Computed values

Q: What does r2SCAN give for Pt2Ni3Al5 (C2/m, #12)?
A: The minimum first-shell distance around Ni is 2.465 Å and the first-shell Ni bond distance (max.) is 2.997 Å.

Task: estimate the r2SCAN+rVV10 result for ZrTi3Co2Ni2Ge4 (Pm, #6) (under 1.5 GPa).
Answer: DOS within ~0.4 eV of E_F 0.677 states/eV per atom

Task: estimate the Stillinger-Weber (force field) result for HgZnSe2 (P-4m2, #115) (Pm site ordering, fraction of unlike pairs = 67%).
Answer: atomic volume 25.3 Å3/atom

Task: estimate the PBEsol result for Mg7Ga (P-6m2, #187).
Answer: heat of formation -0.03 eV atom⁻¹

Q: What does M11 give for InAlPAs (P3m1, #156) (uniaxial strain ε = -1.5% along [1-100])?
A: The theoretical lowest direct band-gap energy E_dir is 5.687 eV.

Task: estimate the HSE06 result for YLuN2 (P-3m1) (-1.2% biaxial strain in the (0001) plane).
Answer: atomic volume 13.8 Å3/atom

Task: estimate the PBEsol result for YNiAl4Ga2 (R-3m, #166).
Answer: C33 128.7 GPa, C44 42.69 GPa, polycrystalline Poisson's ratio ν (Hill average) 0.290, longitudinal sound speed in the polycrystalline material 5.608 km/s, transverse elastic wave velocity in the polycrystal 3.048 km/s and Debye temperature derived from elastic moduli 384.3 K

Q: What does r2SCAN give for La4Cu4O4SSe3 (P4mm, #99) (uniaxial strain ε = -0.8% along [110])?
A: The theoretical lowest direct band-gap energy E_dir is 1.886 eV.